Calculated properties

r2SCAN ΔSCF on r2SCAN+rVV10 geometries gives a surface Hf atom (bonded to 4 F and 4 O; 2.2 Å below the adsorbate-free surface's top heavy atom) beside intact adsorbed HNMe2 on fluorinated monoclinic HfO2(-111), with 18.3 F per nm² (coverage 0.76 per nm²) (remark: its lab check passed, but had no case like this; the surface is metastable, as it has a lower form; a bond of the surface opens; less sure for a transition metal in a compound) a core-level Hf 4f7/2 binding-energy shift (relative to the substrate's own line) of 0.97 eV, an initial-state part of the Hf 4f7/2 shift (relative to the substrate's own line) of 0.64 eV and a final-state (screening) part of the Hf 4f7/2 shift (relative to the substrate's own line) of 0.33 eV.